formula & symmetry & case & functional & remark & result \\
\hline
magnesium oxide & #225 & Pt$_\text{Mg}$ defect, net spin 1 μB at charge -1 and 0 μB at charge -2 & HISS & the carrier changes its orbital on the way; one vibration describes it poorly; such barriers missed their lab check, and real ones can be far lower & classical capture barrier from the configuration-coordinate curves (electron capture at charge -1) 0.21 eV; Marcus capture barrier (electron capture at charge -1) 0.08 eV; Marcus capture barrier (hole capture at charge -2) 1.67 eV \\
amorphous phase of In-Ga-Zn-O with 1:4:1 cation stoichiometry & - & Zn atom (bonded to 4 O; to 5 O without the defect; 3.34 Å from the defect) at an O vacancy holding two H (charge 0; as two H on metals; the missing O was bonded to 3 Ga; nearest metals Ga at 2.1 Å, Ga at 2.3 Å, Ga at 2.9 Å, Zn at 3.0 Å and Ga at 3.2 Å) & LAK on r2SCAN geometries & such values missed their lab check; a learned potential made the glass; includes a lasting rearrangement of the glass & quadrupole coupling C_Q of ⁶⁷Zn -17.9 MHz \\
β-Si$_{3}$N$_{4}$(0001) with Cl and NH coverages of 6.0 and 6.0 nm⁻² & - & etch step (*N)2SiCl2 + HF(g) → (*N)SiCl2F + *NH (HF breaking the Si-N back bond; once the site has reacted with 1 HCl; the site also has a dative bond to *NH2), 1.50 nm² cell & r2SCAN+rVV10 & this method missed its lab check on barriers; a barrierless path may exist; includes the relief of any strain from the step before & activation barrier (from the adsorbed state) 0.38 eV; transition-state energy (relative to the separated reactants) 0.43 eV; overall barrier (largest rise from any state to a later one) 0.43 eV \\
ZnSnO$_{3}$ in the amorphous state & - & reaction Zn-O + H2O → Zn-OH + H-O of one molecule with one Zn-O bond, at one 2.01 Å bond picked for a low transition state, with the attacked Zn bonded to 4 O, and the leaving O to 2 Sn and 1 Zn at angles of 98° and 132° to the bond & rev-vdW-DF2 on r2SCAN+rVV10 geometries & not checked against measurements; a learned potential made the glass; other bonds change too; the search is unsure in glasses with a metal; includes a lasting rearrangement of the glass & energy of the molecule beside the bond before it reacts (relative to the free gas and the empty glass) -0.13 eV \\